Simulation summary

amorphous HfO2 with 6.7 OH per nm², reaction O-H* + AlMe3 → O-AlMe2* + CH4 (AlMe3 = trimethylaluminium), 1.19 nm² cell | ωB97M-V//r2SCAN+rVV10 (remark: r2SCAN+rVV10 missed its lab check on barriers; one patch of a glass that a learned potential made) | reaction barrier from the adsorbed state: 0.63 eV | energy of the transition state with respect to the separated reactants: -1.12 eV